HSE06 gives Co<sub>B</sub> in boron nitride (BN) (No. 216) (charge 0, spin 1, about Cs symmetry, nucleus: B with 4 N at 1.55 to 1.58 Å, 2.58 Å from the atom with the most spin, mean of 2 alike) (remark: in a test radical the isotropic part was over 25% off the all-electron value) an a<sub>iso</sub>(¹¹B) of 0.62 MHz and a ¹¹B anisotropic hyperfine constant b (A∥ = a + 2b) of 1.29 MHz.
DD-PBE0 on HSE06 geometries predicts that the F<sub>i</sub>–B<sub>Ga</sub> center in alpha-gallium(III) nitride (charge 0, spin 1/2, about Cs symmetry, nucleus: B with 1 F at 1.38 Å and 3 N at 1.62 to 1.63 Å, part of the defect, 3.38 Å from the atom with the most spin) has an a<sub>iso</sub>(¹¹B) of 8.57 MHz, a ¹¹B anisotropic hyperfine constant b (A∥ = a + 2b) of 2.64 MHz, an e²qQ/h for ¹¹B of 0.73 MHz and a site spin magnetisation (Voronoi-cell integration) of 0.012 electrons.
HSE06 predicts that the Ga<sub>Si</sub>–B<sub>C</sub> center in 4H-carborundum (4H polytype, charge -1, spin 1/2, on the hexagonal site of Si and the quasi-cubic site of C, about Cs symmetry, nucleus: B with 3 Si at 1.91 Å and 1 Ga at 2.12 Å, part of the defect and with the most spin) (remark: in a test radical the isotropic part was over 25% off the all-electron value) has an a<sub>iso</sub>(¹¹B) of 17.2 MHz and a ¹¹B anisotropic hyperfine constant b (A∥ = a + 2b) of 27.8 MHz.
HSE06 predicts that the B<sub>Ga</sub>–As<sub>Ga</sub> center in zinc-blende gallium(III) arsenide (No. 216) (charge +1, spin 1/2, about Cs symmetry, nucleus: B with 4 As at 2.13 to 2.16 Å, part of the defect, 2.13 Å from the atom with the most spin) (remark: in a test radical the isotropic part was over 25% off the all-electron value) has an a<sub>iso</sub>(¹¹B) of 6.18 MHz and a ¹¹B anisotropic hyperfine constant b (A∥ = a + 2b) of 1.45 MHz.